Calculated properties

Q: What does r2SCAN give for N at the Σ3 (111)[1-10] symmetric tilt grain boundary in bcc Mo (interstitial, 1.45 solute atoms per nm²)?
A: The minimum N–Mo separation is 2.11 Å, the N solute Bader net charge is -1.50 e and the expansion normal to the boundary relative to the clean boundary is 0.07 Å.